Computed values

Na3Ag2AuC6 (space group C2/m) by r²SCAN+SOC => ΔHf 0.25 eV per atom
HfRuIrAl (space group F-43m), +1% uniaxial strain along [111] by vdW-DF2 => volume 16.5 A^3/atom